{"compound": "MgNiO3", "space_group": "R-3", "method": "r2SCAN meta-GGA", "bulk modulus K [GPa]": 187}
{"compound": "BaHgGeSe₄", "space_group": "Ama2", "method": "r2SCAN+rVV10", "bulk modulus K [GPa]": 33}
{"compound": "intermetallic WCo₆Ga", "space_group": "Fm-3m", "method": "r2SCAN meta-GGA", "bulk modulus K [GPa]": 200}
{"compound": "zinc gallium tin arsenide (ZnGa₂SnAs₄)", "space_group": "I-4", "method": "r2SCAN+rVV10", "bulk modulus K [GPa]": 70}
{"compound": "magnesium gallium nitride (Mg₃GaN)", "space_group": "Pm-3m", "method": "r2SCAN meta-GGA", "bulk modulus K [GPa]": 81}
{"compound": "intermetallic CaMnSn", "space_group": "P4/nmm", "method": "r2SCAN meta-GGA", "bulk modulus K [GPa]": 48}
{"compound": "Li₃Ta₃W₂Fe₅Ge₅", "space_group": "C2", "method": "r2SCAN+rVV10", "bulk modulus K [GPa]": 205}
{"compound": "cesium cobalt platinum telluride (Cs₂Co₂PtTe₆)", "space_group": "P2₁/c", "method": "r2SCAN meta-GGA", "bulk modulus K [GPa]": 34}
{"compound": "titanium telluride (TiTe₃)", "space_group": "P2₁/m", "method": "r2SCAN+rVV10", "bulk modulus K [GPa]": 35}
{"compound": "ZnGa₂Ge₂O₈", "space_group": "Cmce", "method": "r2SCAN meta-GGA", "bulk modulus K [GPa]": 168}
{"compound": "rhenium cobalt silicide (ReCoSi₃)", "space_group": "Pbcn", "method": "r2SCAN meta-GGA", "bulk modulus K [GPa]": 210}
{"compound": "Sr2LaY2Se4I2", "space_group": "P3m1", "method": "r2SCAN+rVV10", "bulk modulus K [GPa]": 36}
{"compound": "Cd₂In₆Sn₂AsP₉", "space_group": "P2", "method": "r2SCAN+rVV10", "bulk modulus K [GPa]": 68}
{"compound": "intermetallic CoRu₃Ga₄", "space_group": "Im-3m", "method": "r2SCAN meta-GGA", "bulk modulus K [GPa]": 200}
{"compound": "intermetallic ScMnCo₄Al₂", "space_group": "I4₁/amd", "method": "r2SCAN meta-GGA", "bulk modulus K [GPa]": 149}
{"compound": "Ba₃NTe", "space_group": "P6₃/mmc", "method": "r2SCAN+rVV10", "bulk modulus K [GPa]": 30}